Simulation summary

Q: What does MACE-MPA-0 (machine-learned potential) give for the sodium ruthenium oxide NaRuO<sub>3</sub> in P2<sub>1</sub>/m?
A: The compression modulus is 63 GPa.